We ran r2SCAN+rVV10 on amorphous SiB0.5C3.562N1.188 (2.788 g/cc) (remark: a learned potential made the glass; the alloy has partly unmixed; this method failed its lab check; its conductivities tend to be low) and found that its Allen-Feldman thermal conductivity (600 K) is 2.18 W/(m K).